DFT results

Crystal  Case  Theory  Remark  Energy relative to AcBbA BaAcB stacking [meV per unit cell]
bilayer of α-In2Se3-type In2Te3 (fourfold side down) on α-In2Se3-type In2Te3 (fourfold side up) midway between AcBbA BaAcB and AcBbA CbBaC stacking  sites lettered from the bottom, anions in capitals  optB86b-vdW  not checked against measurements; a layer's own planes begin to slip between the stable stackings; sensitive to the choice of valence shells  20.03